Simulation summary

PBEsol predicts that Cu3 In1 O2 (R-3m, No. 166) (+3.6% isotropic strain within the (0001) plane) has a lowest zone-center optical phonon frequency (negative if imaginary) of 68.19 cm⁻¹. PET-MAD-S 1.6 (machine-learned potential) gives Ba1 S3 Zr1 (P63/mmc, No. 194) a lowest zone-center optical phonon frequency (negative if imaginary) of -50.09 cm⁻¹. LDA gives an isolated sheet of Se3 Zr1 a conduction band minimum below the vacuum level of 5.23 eV. r2SCAN gives F1 K1 N2 W1 (P4/mmm, No. 123) a mass per unit volume of 6.800 g/cm³, a mean NN distance of 2.163 Å, a unit-cell parameter a of 3.937 Å, a lattice parameter c of 4.254 Å and a mean K-site bond distance (CN = 12) of 2.860 Å.